First-principles data

compound, space group, case, theory, remark, result
Si3GeC2, Cmc21, "+1% uniaxial strain along [100], other dimensions held", r²SCAN, -, hole effective mass mh* harmonically averaged over directions 0.688 m0; energy difference ΔE with respect to the unstrained lattice 1.392 meV per atom; stress along the uniaxial loading direction (positive for tension) 3.444 GPa
BeMnS2, No. 122, P = 4.5 GPa, mBEEF, -, hole effective mass mh* harmonically averaged over directions 1.818 m0; maximum spin magnetic moment on a single atom 4.280 μ_B; median energy of optical excitations 7.059 eV
NaYSn2O6, No. 123, fixed NaLaSn2O6 cell, r2SCAN+rVV10, -, hole effective mass mh* harmonically averaged over directions 1.693 m0
LiBrI6, R-3m, -, PBEsol, -, hole effective mass mh* harmonically averaged over directions 1.528 m0; VRH shear modulus G 5.58 GPa; Hill-averaged Young's modulus 14.98 GPa; c11 24.77 GPa; c12 9.21 GPa
Cs2LiYI6, No. 225, [110] axis strained uniaxially by -1%, MS-PBEl, doubtful, hole effective mass mh* harmonically averaged over directions 1.092 m0
RbTe, No. 189, P = 0.5 GPa, PBEsol, doubtful: the gap is so narrow that the bands may be inverted, hole effective mass mh* harmonically averaged over directions 1.143 m0
Ca2Hf2S3O3, No. 42, -, PBEsol, doubtful, hole effective mass mh* harmonically averaged over directions 0.704 m0
Ga4Al3As7, No. 146, P = 6 GPa, r²SCAN, -, hole effective mass mh* harmonically averaged over directions 0.213 m0